DFT results

crystal & symmetry & case & functional & Ta-N bond length (most elongated bond of this type) under a shear strain of 0% [Å] & Ta-N bond length (most elongated bond of this type) under a shear strain of 1.4% [Å] & Ta-N bond length (most elongated bond of this type) under a shear strain of 3.5% [Å] & Ta-N bond length (most elongated bond of this type) under a shear strain of 7% [Å] & Ta-N bond length (most elongated bond of this type) under a shear strain of 10.5% [Å] & Ta-N bond length (most elongated bond of this type) under a shear strain of 14% [Å] \\
\hline
TaN & P-6m2 & WC-type structure, under a constant hydrostatic pressure of 4 GPa, in shear on (0001) along [1-100], other stresses relaxed, stress and strain counted from the hydrostatic state & r2SCAN & 2.218 & 2.234 & 2.259 & 2.308 & 2.372 & 2.461 \\